1. the gas-phase dissociative electron attachment e⁻ + IrF2(NH2) → IrF2 + NH2⁻: r2SCAN-D4//ωB97X-D3(BJ) (remark: not checked against measurements) thermochemical threshold energy at 0 K 2.41 eV
2. electron ionization of gaseous Y(NH2)2 with neutral loss of Y(NH2) to leave NH2⁺ and 2 free electrons: ωB97M-V//ωB97X-D3(BJ) (remark: not checked against measurements) thermochemical threshold energy at 0 K 14.69 eV